Task: estimate the r2SCAN+rVV10 result for Ge₂SbTe₄ in C2/m, No. 12.
Answer: NN Ge–Te separation 2.82 Å and NN Sb–Te separation 3.03 Å

Task: estimate the r2SCAN+rVV10 result for Rb₂CaUTe₄ in P2/m, No. 10.
Answer: NN U–Te separation 3.04 Å, NN Ca–Te separation 3.18 Å and NN Rb–Te separation 3.57 Å

Task: estimate the r2SCAN+rVV10 result for C₁₇H₁₆N₂S in P-1, No. 2.
Answer: NN C–H separation 1.08 Å, NN C–N separation 1.16 Å, distance between nearest carbon atoms 1.36 Å and NN C–S separation 1.70 Å

Task: estimate the r²SCAN result for MgZrAgAu in F-43m, No. 216.
Answer: NN Mg–Au separation 2.90 Å and NN Zr–Ag separation 2.90 Å

Task: estimate the r²SCAN result for Sr3Ce2NpN6 in C2/m.
Answer: NN Np–N separation 2.17 Å, NN Ce–N separation 2.43 Å and NN Sr–N separation 2.68 Å

Q: What does r²SCAN give for Pd₇GaTe₂ in I4/mmm, No. 139?
A: The NN Pd–Te separation is 2.69 Å, the NN Pd–Ga separation is 2.72 Å and the distance between nearest palladium atoms is 2.72 Å.

Q: What does r²SCAN give for Sr₅Pb₃ in I4/mcm, No. 140?
A: The distance between nearest lead atoms is 3.06 Å and the NN Sr–Pb separation is 3.38 Å.

Q: What does r2SCAN+U give for ε-FeO(OH)?
A: The NN O–H separation is 1.00 Å and the NN Fe–O separation is 1.94 Å.

Task: estimate the r²SCAN result for Ir₄Si₅ in P-4c2, No. 116.
Answer: NN Ir–Si separation 2.34 Å

Q: What does r2SCAN+rVV10 give for (H6IO6)(HSO4) in P-1?
A: The NN H–O separation is 0.99 Å, the NN S–O separation is 1.45 Å and the NN I–O separation is 1.87 Å.

Q: What does r²SCAN give for CaAl₅ in P6/mmm, No. 191?
A: The distance between nearest aluminum atoms is 2.71 Å and the NN Ca–Al separation is 3.23 Å.

Task: estimate the r²SCAN result for Co₂Pd₆Cu in Fmmm, No. 69.
Answer: NN Co–Pd separation 2.61 Å and NN Pd–Cu separation 2.61 Å

Task: estimate the r²SCAN result for CsBaPuO₄ in I4mm, No. 107.
Answer: NN Pu–O separation 1.98 Å, NN Ba–O separation 2.80 Å and NN Cs–O separation 2.82 Å

Task: estimate the r²SCAN result for Li₂IrF₆ in P4₂/mnm, No. 136.
Answer: NN Ir–F separation 1.93 Å and NN Li–F separation 1.99 Å

Q: What does r²SCAN give for KPuO₂ in P6₃/mmc, No. 194?
A: The NN Pu–O separation is 2.39 Å and the NN K–O separation is 2.83 Å.

Q: What does r2SCAN+rVV10 give for CsMnS₂ in C2/c, No. 15?
A: The NN Mn–S separation is 2.25 Å and the NN Cs–S separation is 3.50 Å.

Task: estimate the r²SCAN result for Sc₄Co₂Ir in R-3m, No. 166.
Answer: NN Sc–Co separation 2.68 Å and NN Sc–Ir separation 2.75 Å

Q: What does r2SCAN+U give for Li₂CuW₂O₈ in P-1, No. 2?
A: The NN W–O separation is 1.78 Å, the NN Cu–O separation is 1.92 Å and the NN Li–O separation is 1.99 Å.

Q: What does r²SCAN give for CaLa₃Zn₃ in Cmmm, No. 65?
A: The distance between nearest zinc atoms is 2.76 Å, the NN La–Zn separation is 3.03 Å and the NN Ca–Zn separation is 3.22 Å.

Q: What does r2SCAN+rVV10 give for CrTeS in R-3m, No. 166?
A: The NN Cr–S separation is 2.32 Å and the NN Cr–Te separation is 2.78 Å.

Task: estimate the r²SCAN result for K₄Mg₃H₁₀ in I4/mmm, No. 139.
Answer: NN Mg–H separation 1.99 Å and NN K–H separation 2.79 Å

Q: What does r²SCAN give for Zr₅TaC₆ in C2/m, No. 12?
A: The NN Ta–C separation is 2.28 Å and the NN Zr–C separation is 2.33 Å.

Q: What does r²SCAN give for La₂Ir₄Ga₃Ge in P-4m2, No. 115?
A: The NN Ir–Ga separation is 2.50 Å, the NN Ir–Ge separation is 2.51 Å and the NN La–Ir separation is 3.25 Å.

Q: What does r²SCAN give for TiAu₂Zn₃ in C2/m, No. 12?
A: The NN Au–Zn separation is 2.54 Å and the distance between nearest titanium atoms is 2.72 Å.